Computed values

We ran PET-OMAD-S (machine-learned potential) on CsPSSe2 in Immm (-1.6% uniaxial strain along [100]) (remark: without LO-TO splitting) and found that its highest zone-center phonon frequency is 506 cm-1.
We ran DFT (r2SCAN) on GeCu₂O₄ in Fddd (+2% biaxial strain in the (110) plane) (remark: without LO-TO splitting) and found that its highest zone-center phonon frequency is 772 cm-1.
When KAgCdSeS in P-1 is calculated with DFT-PBEsol (remark: without LO-TO splitting), the highest zone-center phonon frequency is 344 cm-1.
We ran GFN1-xTB (tight binding) on Ge3C in R-3m (remark: without LO-TO splitting) and found that its highest zone-center phonon frequency is 545 cm-1.
We ran PET-OMat-S (machine-learned potential) on Rb₃AuI₄ in Cmmm (remark: doubtful: it relaxed to a cell whose proportions differ from the given one's by over 8%; without LO-TO splitting) and found that its highest zone-center phonon frequency is 181 cm-1.
When Mg4NiTl in I422 is calculated with DFT-PBEsol (remark: without LO-TO splitting), the highest zone-center phonon frequency is 269 cm-1.
We ran DFT (LDA) on ScCuPb in F-43m (on the lattice of ScAuPb) (remark: without LO-TO splitting) and found that its highest zone-center phonon frequency is 167 cm-1.
When Hg2Zn3S5 in R3m (+1% uniaxial strain along [11-20]) is calculated with DFT-PBEsol (remark: without LO-TO splitting), the highest zone-center phonon frequency is 333 cm-1.
When stannite Cu2HgSiTe4 in I-42m (+3% biaxial strain in the (110) plane) is calculated with DFT (LDA) (remark: without LO-TO splitting), the highest zone-center phonon frequency is 334 cm-1.
When Ti₂S₂SeTe in P3m1 is calculated with optB88-vdW (remark: without LO-TO splitting), the highest zone-center phonon frequency is 351 cm-1.
We ran HISS on YAgP in P-6m2 (remark: without LO-TO splitting) and found that its highest zone-center phonon frequency is 318 cm-1.
When ZrFeRhGa in F-43m is calculated with DFT-PBEsol (remark: without LO-TO splitting), the highest zone-center phonon frequency is 228 cm-1.